Computed values

When Rb₂OsO₄ in #189 is calculated with DFT (r2SCAN), the formation energy per atom is -1.5 eV/atom. When Th₃U₂Sb₄ in #193 is calculated with r2SCAN+rVV10, the formation energy per atom is -0.8 eV/atom. When MgIn₂Br₄ in #227 is calculated with DFT-PBE, the formation energy per atom is -1.0 eV/atom. When YCrFeSi₂ in #119 is calculated with DFT (r2SCAN), the formation energy per atom is -0.5 eV/atom.